Calculated properties

compound, symmetry, theory, cell volume per atom [Å3/atom]
orthorhombic CaZn, No. 63, DFT (r2SCAN), 26.1
cubic CaLa3Bi3Te, No. 221, DFT (r2SCAN), 36.0
rhombohedral SnGeO3, No. 148, hybrid DFT (HSE06), 16.2
Pd2BeSi, Fm-3m, DFT (r2SCAN), 12.5